{"compound": "(001)-oriented Cu₂V₃ surface", "space_group": "I4/mmm, #139", "system": "6.9 Å film", "method": "BLYP", "remark": "doubtful: it includes the strain energy of another functional's geometry", "surface energy [J/m2]": 1.65}
{"compound": "W₂CuYO₈", "space_group": "P1̄, #2", "method": "r2SCAN", "onset of strong absorption (10 per μm) [eV]": 1.997, "refractive index at 589 nm": 2.814, "refractive index at 193 nm": 1.825, "extinction coefficient at 193 nm": 1.270}
{"compound": "Zn₃PtY₃Si₂", "system": "(101̄0) thin film, about 12 Å thick (on the ordered crystal's own axes)", "method": "HSE12", "density of states within about 0.2 eV of the Fermi level [states/eV per atom]": 0.303}
{"compound": "ordered PtS₀.₇₅Se₁.₂₅", "space_group": "Cm, #8", "system": "2D form, 2 layers", "method": "r²SCAN+D3(BJ)", "remark": "doubtful", "electron affinity [eV]": 4.29}
{"compound": "(112̄0)-oriented GeS surface", "space_group": "R3m, #160", "system": "11.3 Å film", "method": "HSE06@PBE", "calculated band gap [eV]": 1.24, "experiment": "bulk GeS (orthorhombic): band gap = 1.6 eV (indirect)"}
{"compound": "MAX-phase GaTi₂C", "system": "selenium-on-carbon substitution (Se_C), 1 in 8", "method": "LDA", "density of states within about 0.4 eV of the Fermi level [states/eV per atom]": 0.438}
{"compound": "Ni3Fe", "space_group": "P63/mmc", "method": "HSE06", "largest spin moment on one atom [μB]": 3.460, "experiment": "Ni3Fe (Cu3Au type, Pm-3m): ordered moment = 2.97 μB (for Fe, ordered, neutron diffraction)"}
{"compound": "chalcopyrite GaAgSe₂", "system": "molybdenum-on-gallium substitution (Mo_Ga), 1 in 10", "method": "PBEsol", "substitution energy [eV]": 2.43}
{"compound": "IrBa₄S₆", "space_group": "R3̄c, #167", "method": "LAK", "volume [Å³/atom]": 28.2}
{"compound": "AuPt₅", "space_group": "P4/mmm, #123", "system": "nickel-on-platinum substitution (Ni_Pt) (site 3 of 3), 20% Ni", "method": "HSE06", "density of states within about 0.4 eV of the Fermi level [states/eV per atom]": 0.590, "spin polarisation near the Fermi level [%]": -25.34, "largest spin moment on one atom [μB]": 1.351}
{"compound": "MoLa₄SeS₂Te₈", "space_group": "Cm, #8", "method": "rev-vdW-DF2", "remark": "doubtful", "density of states within about 0.4 eV of the Fermi level [states/eV per atom]": 0.474}
{"compound": "Rh₄Ir", "space_group": "R3̄m, #166", "method": "HSE06", "remark": "doubtful: it includes the strain energy of another functional's geometry", "energy of formation [eV/atom]": 0.00}